- LiAsCr4O8 [I-4m2], +1% biaxial strain in the (001) plane: DFT-PBEsol c-axis lattice parameter 8.036 Å, volumetric mass density 4.752 g/cm3, ⟨d_NN⟩ 1.978 Å, smallest first-neighbour distance of lithium 1.991 Å, longest Li bond length in the first coordination shell 1.992 Å, strain along the (001) plane normal -1.630 %
- Cs6OBr4 [R-3c], -2.25% biaxial strain parallel to (10-10): DFT-PBEsol c-axis lattice parameter 16.84 Å, volumetric mass density 4.223 g/cm3, ⟨d_NN⟩ 3.101 Å, smallest first-neighbour distance of cesium 2.823 Å, longest Cs bond length in the first coordination shell 2.858 Å, strain along the (10-10) plane normal 1.902 %